Calculations on Ra2Ba2O(O2)3 (P2/m) with DFT-HSE06 yield a calculated Eg (direct) of 3.72 eV.
Calculations on Ga2S2Se (Cmc21) with DFT-HSE06 yield a calculated Eg (direct) of 2.21 eV.
With DFT-HSE06, we obtain for Al4As4TeZn (Cmc21) a calculated Eg (direct) of 2.38 eV.
With r²SCAN+U, we obtain for B2Fe5O12Rh (P21/m) a calculated Eg (direct) of 1.41 eV and a calculated fundamental gap including spin–orbit effects of 1.37 eV.
Calculations on Sb2SiZn (I-42d) with DFT-HSE06 yield a calculated Eg (direct) of 1.29 eV, a calculated fundamental gap including spin–orbit effects of 0.97 eV, a volumetric mass density of 5.07 g/cm³ and a signed distance to the hull of all other phases (positive above) of 49 meV per atom.
With DFT-HSE06, we obtain for GaKPd2Se4 (P4/nmm) a calculated Eg (direct) of 1.36 eV, a calculated fundamental gap including spin–orbit effects of 1.05 eV, a volumetric mass density of 5.61 g/cm³ and a signed distance to the hull of all other phases (positive above) of 82 meV per atom.
With DFT-r2SCAN, we obtain for perovskite YGaO3 (Pnma) a calculated Eg (direct) of 4.81 eV.
Calculations on Mo2Te14W5 (Ama2) with DFT-HSE06 yield a calculated Eg (direct) of 1.48 eV and a calculated fundamental gap including spin–orbit effects of 1.14 eV.